DFT results

DFT (PBEsol) run on Zr2Ti2Hg [Cmmm, no. 65] finished: density of states within about 0.2 eV of the Fermi level = 1.138 states/eV per atom, shear modulus (Hill average) = 35.56 GPa, Young's modulus (Hill average) = 96.09 GPa, Poisson's ratio (Hill average) = 0.351, longitudinal speed of sound in a polycrystal = 4.353 km/s, transverse speed of sound in a polycrystal = 2.085 km/s
hybrid DFT (HSE06) run on IrRuNiSi3 [Pm] finished: calculated band gap = 0.00 eV
DFT (r2SCAN) run on In2TiF6 [P-3m1, no. 164], [1-100] axis strained uniaxially by +0.8% finished: volume = 16.0 Å³ per atom
DFT (PBEsol) run on Ta4NbMo [Amm2, no. 38] finished: calculated band gap = 0.00 eV
DFT (PBEsol) run on IrRh6Zn [P4/mmm, no. 123] finished: calculated band gap = 0.00 eV
HSE06+D3 run on SiH8 [I-4m2], at 1 GPa finished: calculated band gap = 8.32 eV
DFT (r2SCAN) run on MgRuIn [Amm2, no. 38], (001) in-plane biaxial strain of -3.6%, no out-of-plane cell relaxation finished: density of states within about 0.2 eV of the Fermi level = 0.347 states/eV per atom, energy relative to the unstrained cell = 43.22 meV/atom, mean in-plane stress, positive in tension = -12.43 GPa
DFT (r2SCAN) run on VCoSi [Pnma] finished: density of states within about 0.4 eV of the Fermi level = 0.622 states/eV per atom